Simulation summary

orthorhombic Na$_{3}$Ba$_{2}$CaP$_{2}$Bi (Amm2) by r²SCAN+D4 → mean atomic volume 29 Å^3/atom